Calculated properties

zincblende gallium monophosphide (F4̄3m), Er dopant on a Ga site; HSE06; distance from the Er atom to its nearest neighbour, P (charge 0): 2.57 Å; displacement of the Er atom from the lattice site (charge 0): 0.20 Å